* hexagonal SnAgMg6 (P-6m2, no. 187): r²SCAN average Bader volume per Mg atom 9.5 Å^3, average Bader volume per Ag atom 54.9 Å^3, average Bader volume per Sn atom 55.0 Å^3
* hexagonal Hf6BSb2 (P-62m, no. 189): r²SCAN 5d-projected electron count per Hf site in the occupied bands 3.1, occupied Hf 5d band centre relative to EF -2.22 eV, 2p-projected electron count per B site in the occupied bands 2.6, occupied B 2p band centre relative to EF -2.90 eV, 5s-projected electron count per Sb site in the occupied bands 1.4, occupied Sb 5s band centre relative to EF -10.86 eV
* Ti2Fe2CoPtAl2 (P-4m2): r²SCAN ρλ along the worst axis 21.8 ×10⁻¹⁶ Ω m²
* monoclinic TaS3 (P2_1/m, no. 11): r2SCAN+rVV10 shifted to the HSE06 gap refractive index at 589 nm for light polarized at 16° to a 3.30, nb(589 nm) 3.56, principal refractive index at 589 nm (axis inclined 34° to c) 5.22
* cubic GaIrCoZr (F-43m, no. 216): r²SCAN interband ε2 at 3 eV 18, interband ε2 at 5 eV 14
* orthorhombic Sn2PtY (Cmcm, no. 63): r²SCAN absorption cross section per unit volume of a small sphere in water from 400 to 700 nm 15 μm²/μm³, absorption cross section per unit volume of a small sphere in water from 700 to 1350 nm 6.0 μm²/μm³
* monoclinic PtY2Rb2O6 (C2/m, no. 12): r²SCAN volume 17.2 Å³/atom
* orthorhombic SnDyGe (Cmcm, no. 63): r²SCAN absorption cross section per unit volume of a small sphere in water from 400 to 700 nm 15 μm²/μm³, absorption cross section per unit volume of a small sphere in water from 700 to 1350 nm 5.6 μm²/μm³
* monoclinic ZnSr2SbN (P2_1/m, no. 11): r2SCAN+rVV10 average electron effective mass 0.75 m_e
* monoclinic Zn2Ir3Ti2 (C2/m, no. 12): r²SCAN reflection dip wavelength λ_dip 510 nm, dip reflectance 50 %
* tetragonal Al4Ga3Sr2Si (P-4m2, no. 115): r²SCAN formation energy from the elements -0.36 eV/atom
* tetragonal SnRhMnO6 (P4_2nm, no. 102): HSE size of the largest magnetic moment inside any manganese atomic sphere 2.66 Bohr magnetons, size of the largest magnetic moment inside any rhodium atomic sphere 0.56 Bohr magnetons, size of the largest magnetic moment inside any oxygen atomic sphere 0.11 Bohr magnetons
* Ba4PdP2 (I-42d): HSE calculated direct band gap 0.99 eV, calculated electronic band gap Eg with SOC included 0.99 eV
* monoclinic Sn2AgCa2 (C2/m, no. 12): r²SCAN reflectance at a wavelength of 450 nm 51 %, reflectance at a wavelength of 550 nm 50 %, reflectance at a wavelength of 633 nm 51 %, reflectance at a wavelength of 650 nm 50 %
* orthorhombic Pt2CoZr5 (Pbam, no. 55): r²SCAN spectral extent of optical hyperbolicity 0.00 eV, average interband dielectric loss factor ε″ over the 800–2500 nm band 52
* orthorhombic ZrAsTe (Immm, no. 71): r²SCAN magnitude of the As quadrupole coupling constant 155 MHz, highest NQR transition frequency for As 77.7 MHz, electric field gradient Vzz at Te 8.45 ×10²¹ V/m², Te quadrupolar asymmetry parameter ηQ 0.20
* Sc2Rh3Ir3B4 (P2/m): r²SCAN shear elastic modulus 123 GPa, Young's modulus 318 GPa, Poisson ratio (ν) 0.29, density 11.1 g/cc, bulk modulus −V(∂P/∂V) 252 GPa, universal elastic anisotropy (AU) 0.12
* cubic RhRuFeSi (F-43m, no. 216): r²SCAN Re εr at 633 nm wavelength 18, Im(ε) at 633 nm 23
* tetragonal Ni4LaSi4 (I4/m, no. 87): r²SCAN nearest-neighbour bond length d(Ni–Si) 2.27 angstrom, nearest-neighbour bond length d(La–Ni) 2.95 angstrom
* tetragonal Al2Rh2FeMnTi2 (P-4m2, no. 115): r²SCAN nearest-neighbour bond length d(Fe–Al) 2.57 angstrom, nearest-neighbour bond length d(Rh–Al) 2.57 angstrom, nearest-neighbour bond length d(Ti–Fe) 2.57 angstrom, nearest-neighbour bond length d(Ti–Rh) 2.57 angstrom, nearest-neighbour bond length d(Mn–Al) 2.60 angstrom
* Mg2Au4InSn (R-3m): r²SCAN formation energy from the elements -0.34 eV/atom
* monoclinic CeKBr4 (C2/m, no. 12): r2SCAN+rVV10 average electron effective mass 22.00 m_e
* rhombohedral RbZn2BO3Cl2 (R32, no. 155): r²SCAN 2p-projected electron count per O site in the occupied bands 5.2, VBM-referenced center of mass of the occupied O 2p partial DOS -3.03 eV, 3p-projected electron count per Cl site in the occupied bands 5.7, VBM-referenced center of mass of the occupied Cl 3p partial DOS -1.33 eV
* orthorhombic ScCe2LiS5 (Cmc2_1, no. 36): r²SCAN calculated direct band gap 0.17 eV